r²SCAN run on Cl5 Na2 Np1 [Cmcm], 237Np Mössbauer effect finished: Np Mössbauer shift δ (w.r.t. NpAl₂) = 30 mm/s
r²SCAN run on Al3 C4 Y5 [P4/mbm] finished: shear modulus = 78.4 GPa, elastic modulus (E) = 189 GPa, Poisson ratio (ν) = 0.21, crystallographic density Dx = 4.56 g/cm³, modulus of hydrostatic compression = 107 GPa, elastic anisotropy index Aᵁ = 0.06
r²SCAN run on B2 Rh5 Sr2 [R3̄m] finished: worst-axis ρ0λ = 18.6 ×10⁻¹⁶ Ω m²
r²SCAN run on Co2 Fe1 Pt1 [I4̄m2] finished: minimum Co–Co interatomic distance = 2.60 angstrom, shortest Fe–Co bond length = 2.60 angstrom, shortest Fe–Pt bond length = 2.60 angstrom
r²SCAN+U shifted to the HSE06 gap run on Ge1 O4 V1 [I4₁md] finished: direct-transition absorption onset at α = 1 × 10⁴ cm⁻¹ = 3.05 eV, theoretical energy difference ΔE (absorption onset minus band gap) = 0.21 eV, direct-transition absorption onset at α = 10 × 10⁴ cm⁻¹ = 3.74 eV, α at 589 nm (direct transitions only) = 0.00 per μm, limiting efficiency of a 0.5-micrometre-thick solar cell based on the direct absorption spectrum = 4.6 %
r²SCAN+U run on Ba3 Fe2 O8 Zr1 [P3̄m1] finished: Ba 5p orbital occupancy per atom = 5.9, normalized first moment of the occupied Ba 5p projected density of states about the VBM = -11.06 eV, Fe 3d orbital occupancy per atom = 5.8, normalized first moment of the occupied Fe 3d projected density of states about the VBM = -4.77 eV, Zr 4d orbital occupancy per atom = 1.9, normalized first moment of the occupied Zr 4d projected density of states about the VBM = -3.31 eV
r²SCAN run on Ni1 Sc2 Si3 [Fmmm] finished: stiffness matrix element C44 = 86.8 GPa, stiffness matrix element C55 = 65.2 GPa, stiffness matrix element C66 = 65.0 GPa
r²SCAN run on Hg1 Ni1 [Pm3̄m] finished: avg. Bader vol. (Ni) = 11.8 Å³, avg. Bader vol. (Hg) = 18.3 Å³